Computed values

r2SCAN+U+rVV10 run on MnO7SeW (No. 166) finished: net magnetization = 0.00 μ_B/atom
r2SCAN+rVV10 run on PtHf2S5 (P-3m1) finished: net magnetization = 0.00 μ_B/atom
r2SCAN+U run on Fe3LaO7Sr (No. 35) finished: net magnetization = 0.00 μ_B/atom
r2SCAN0 run on Ca8La2O9Sm (No. 65) (remark: 4f moments left out) finished: net magnetization = 0.09 μ_B/atom
r²SCAN run on Al2As2Fe2O17Sr7Ti4 (No. 139) finished: net magnetization = 0.00 μ_B/atom
r²SCAN run on Y2Mg3P4 (P2/m) finished: net magnetization = 0.00 μ_B/atom
r²SCAN run on CdCu2O4 (No. 227) finished: net magnetization = 0.57 μ_B/atom
r²SCAN run on Cr3CuPtTe4 (No. 156) (remark: the magnetic order is undecided) finished: net magnetization = 0.43 μ_B/atom
r2SCAN+rVV10 run on Mo2MnIr9 (R-3m) finished: net magnetization = 0.27 μ_B/atom
r2SCAN+rVV10 run on Ag2CuO4Sb (No. 8) (remark: the magnetic order is undecided) finished: net magnetization = 0.13 μ_B/atom
HSE06 run on BaFe12O19 (P63mc) (remark: the magnetic order is undecided) finished: net magnetization = 0.62 μ_B/atom; vs lab value: BaFe12O19 (M-type magnetoplumbite, P63/mmc): saturation moment per atom 0.616 μB
r²SCAN run on PON (phosphorus oxynitride) (No. 62) finished: net magnetization = 0.00 μ_B/atom